When BeAsH (space group Pmc21, orthorhombic) is calculated with DFT-r2SCAN, the As quadrupolar coupling constant CQ (absolute value) is 233 MHz, the frequency of the uppermost As NQR line is 122 MHz, the Vzz(H) is 1.22 ×10²¹ V/m², the ηQ(H) is 0.54, the H quadrupolar coupling constant CQ (absolute value) is 0.085 MHz and the frequency of the uppermost H NQR line is 0.075 MHz.
When KY(SeO3)2 (space group Pnma) is calculated with DFT-r2SCAN, the me*[010] is 3.0 m_0, the electron mass parallel to the a-axis is 6.0 m_0 and the electron effective mass along [001] is 10 m_0.
When palladium cadmium phosphide (Pd5CdP) (space group P4/mmm, tetragonal) is calculated with DFT-r2SCAN, the mean atomic volume is 15.5 Å³/atom.
We ran DFT-r2SCAN on Na6TlF12 (space group R-3) and found that its formation energy from the elements is -2.28 eV atom⁻¹.